Computed values

| crystal | symmetry | case | theory | remark | result |
|---|---|---|---|---|---|
| CsLiHgF6 | P312 | - | DFT-r2SCAN | doubtful: the cells may differ in a second way, such as a distortion that only some of them made, so their differences needn't come from the stated change | N(E) within ~0.4 eV of EF 0.604 states/eV per atom |
| MnPt4Pd3 | C2/m | Fe substituting for Pd (next to 4 Mn and 8 Pt), 1 in 12 | DFT-PBEsol | - | N(E) within ~0.4 eV of EF 1.157 states/eV per atom; spin polarization near the Fermi level 17.09 %; net magnetic moment of the simulation cell (spin only) 21.1 μB; highest spin moment of any atom 3.601 μB |
| SnSi4C3Ge2 | P3m1 | - | DFT-r2SCAN | - | N(E) within ~0.4 eV of EF 0.137 states/eV per atom |
| niobium diselenide | P63/mmc | - | MGGAC | - | N(E) within ~0.4 eV of EF 0.606 states/eV per atom |
| La2BiS | R-3m | - | HISS | - | N(E) within ~0.4 eV of EF 0.364 states/eV per atom |
| Ca2ScMoO6 | C2/m | vanadium replacing Mo, substitution level 1/4 | DFT-PBEsol | - | N(E) within ~0.4 eV of EF 0.354 states/eV per atom; spin polarization near the Fermi level 36.94 %; net magnetic moment of the simulation cell (spin only) 2.134 μB; highest spin moment of any atom 0.724 μB |
| Ti5Co4Pd | P4/mmm | point defect Ru(Co) (13-fold site), substitution level 1/16 | DFT-r2SCAN | - | N(E) within ~0.4 eV of EF 0.785 states/eV per atom; spin polarization near the Fermi level 35.99 %; highest spin moment of any atom 1.472 μB |
| Sc2SnS4 | P4/mmm | N substituting for S (next to 4 Sc and 2 Sn), 25% N | DFT-r2SCAN | - | N(E) within ~0.4 eV of EF 0.112 states/eV per atom |
| Hf5ZrRu6 | Cmmm | - | BEEF-vdW | - | N(E) within ~0.4 eV of EF 0.290 states/eV per atom |
| Ca3Mg2Au3 | P63/mcm | point defect Au(Mg)^{0}, 32 atoms/cell | DFT-PBEsol | - | N(E) within ~0.4 eV of EF 0.529 states/eV per atom |
| W2B2C | Imm2 | - | DFT-PBEsol | - | N(E) within ~0.4 eV of EF 0.375 states/eV per atom |
| ordered Sn0.25Ge0.75 | R-3m | point defect Al(Ge) (site 3 of 3), Al doping level: 16.7% | DFT (LDA) | - | N(E) within ~0.4 eV of EF 0.216 states/eV per atom |
| GeSi11C2 | Cm | - | DFT-r2SCAN | - | N(E) within ~0.4 eV of EF 0.041 states/eV per atom |
| Au | Fm-3m | - | OFR2 | doubtful | N(E) within ~0.4 eV of EF 0.356 states/eV per atom |
| ordered Zr0.875Ti0.125N | P4/mmm | point defect B(i)^{0}, 32 atoms/cell | DFT-r2SCAN | - | N(E) within ~0.4 eV of EF 0.297 states/eV per atom |
| Cr23C6 | Fm-3m | point defect B(C), substitution level 1/6 | DFT-r2SCAN | - | N(E) within ~0.4 eV of EF 0.777 states/eV per atom |
| InGa4As3Sb2 | R3m | Ge substituting for Ga (next to 3 As and 1 Sb), 1 in 12 | DFT-HSE06 | - | N(E) within ~0.4 eV of EF 0.090 states/eV per atom |
| RhIr2Te6 | C2/m | - | r2SCAN+SOC | - | N(E) within ~0.4 eV of EF 0.275 states/eV per atom |
| Ca2Cu4Zn3Al | P-4m2 | point defect V(Zn)^{0} (5-fold site), 30 atoms/cell | r2SCAN+D3(BJ) | - | N(E) within ~0.4 eV of EF 0.413 states/eV per atom |
| CsCoS2 | Immm | - | DFT-PBEsol | - | N(E) within ~0.4 eV of EF 0.773 states/eV per atom; spin polarization near the Fermi level -12.21 %; highest spin moment of any atom 0.488 μB |
| cubic BaFeO3 | - | - | r2SCAN+rVV10 | - | N(E) within ~0.4 eV of EF 0.169 states/eV per atom; spin polarization near the Fermi level 38.60 %; highest spin moment of any atom 3.404 μB |
| RuIr5 | Cmmm | - | DFT-PBEsol | - | N(E) within ~0.4 eV of EF 0.870 states/eV per atom |
| MoCo2Ni | Fmmm | - | mBEEF | - | N(E) within ~0.4 eV of EF 1.031 states/eV per atom |
| NiAg7 | Fmmm | - | HSE12s | - | N(E) within ~0.4 eV of EF 0.265 states/eV per atom |